Computed values

rhombohedral barium bismuthate (strained +3.6% in shear between [0001] and [11-20]) was studied in r2SCAN meta-GGA (remark: doubtful: the cells may differ in a second way, such as a distortion that only some of them made, so their differences needn't come from the stated change), where its strain energy per atom equals 1.742 meV/atom.
Within r2SCAN meta-GGA, W2Co3PtNi2 in Pmm2 (+1.5% uniaxial strain along [001]) is found to have a volume per atom of 12 Å³ per atom.
Within CHGNet 0.3.0 (machine-learned potential), SrZnF4 in I41/a (+1% biaxial strain in the (100) plane) is found to have a strain energy per atom of 0.498 meV/atom and a mean in-plane normal stress in the tension-positive convention of 0.599 GPa.
TiV3Mn4 in C2/m was studied in r2SCAN meta-GGA (remark: doubtful), where its electronic density of states near the Fermi level (within about 0.4 eV) equals 0.409 states/eV per atom, its spin polarization around the Fermi energy equals -41.35 % and its largest atomic spin magnetic moment equals 1.344 μB.